When Sb_{Co} in CoSi2 [Fm-3m] is calculated with RPBE + defect scattering theory (remark: not checked against measurements), the Δρ0/c in the dilute limit is 6.81 μΩ cm per at.%. We ran PBEsol + defect scattering theory on fluorine displaced off-center from the silicon lattice site in ZrSi2 [Cmcm] (the 4c Si site whose nearest neighbor is Si at 2.60 Å) (remark: not checked against measurements) and found that its Δρ0,avg/c in the dilute limit is 34.5 μΩ cm per at.%. We ran r2SCAN + defect scattering theory on Pd_{Si} in Pd2Si [P-62m] (the 1b Si site) (remark: not checked against measurements; the crystal distorts easily, so it may depend on the cell; may not be converged with the cell's size; a host atom left its site as it relaxed; may depend on the cell's size) and found that its Δρ0,avg/c in the dilute limit is 88.1 μΩ cm per at.%, its dilute-limit defect resistivity per at.% for current along a is 99.3 μΩ cm per at.% and its dilute-limit defect resistivity per at.% for current along c is 65.9 μΩ cm per at.%. We ran LAK + defect scattering theory on Rh vacancy in Rh2Si [Pnma] (the 4c Rh site whose nearest neighbor is Si at 2.39 Å) (remark: not checked against measurements) and found that its Δρ0,avg/c in the dilute limit is 39.4 μΩ cm per at.%. When Ca_{Ir} in Ir [Fm-3m] is calculated with PBEsol + defect scattering theory (remark: spin-orbit coupling would change it), the Δρ0/c in the dilute limit is 3.88 μΩ cm per at.%. We ran LAK + defect scattering theory on oxygen displaced off-center from the silicon lattice site in VSi2 [P6222] (remark: not checked against measurements; only the initial slope, as a whole at.% may add far less) and found that its Δρ0,avg/c in the dilute limit is 74.2 μΩ cm per at.%. We ran LAK + defect scattering theory on In_{Au} in Au [Fm-3m] and found that its Δρ0/c in the dilute limit is 1.19 μΩ cm per at.%. When Os_{Mo} in Mo [Im-3m] is calculated with PBEsol + defect scattering theory, the Δρ0/c in the dilute limit is 1.32 μΩ cm per at.%.